Simulation summary

[r2SCAN] Sr₂NCl (strontium nitride chloride) in R3̄m, rhombohedral, lattice fixed to that of Ca₂NCl (remark: doubtful): hole mass (harmonic mean over directions) = 2.067 m_e
[r2SCAN+SOC] CoHfIrSc in F4̄3m, cubic, -2% isotropic strain within the (110) plane: net magnetic moment = 0.26 μB per atom
[r2SCAN] Al₂Ga₃N₄P in R3m, rhombohedral, +1.2% uniaxial strain parallel to [0001]: mean transverse strain = -0.246 %
[r2SCAN] Ni₆PdPt in P6̄m2, hexagonal, magnetic moments reversed on every other (0001) plane: net magnetic moment = 0.11 μB per atom
[optB88-vdW] Pt2NiCuAl6 in P3m1: density of states within about 0.2 eV of the Fermi level = 0.197 states/eV per atom
[SevenNet-0 (machine-learned potential)] Al₂Ni₅Ti₃ in P4/mmm, tetragonal: shear modulus (Hill average) = 18.51 GPa, Young's modulus (Hill average) = 53.37 GPa, elastic constant C11 = 152.6 GPa, elastic constant C12 = 147.6 GPa, elastic constant C13 = 163.8 GPa, elastic constant C33 = 204.8 GPa
[PET-OMAD-S (machine-learned potential)] Ca2SnSiP4 in I-4 (remark: without LO-TO splitting): highest zone-center phonon frequency = 492 cm⁻¹
[r2SCAN+rVV10] Ti3FeTe6 in R-3: density of states within about 0.2 eV of the Fermi level = 0.624 states/eV per atom
[BEEF-vdW] Ni2AlIn in Pmma: density of states within about 0.4 eV of the Fermi level = 0.473 states/eV per atom
[LDA] quaternary Heusler CoCrFeGe, -0.8% isotropic strain within the (001) plane: orbital moment of the most magnetic element = -0.008 μB, energy relative to the unstrained cell = 0.471 meV/atom, mean in-plane stress, positive in tension = -0.814 GPa
[revTPSS] Sc2RuNi in P4/mmm: density of states within about 0.2 eV of the Fermi level = 0.358 states/eV per atom, mean Fermi velocity = 4.356 10⁵ m/s
[PBEsol] NiRhTa₅V in P1, triclinic, P1 site ordering, fraction of unlike pairs = 58%: formation energy = -0.19 eV per atom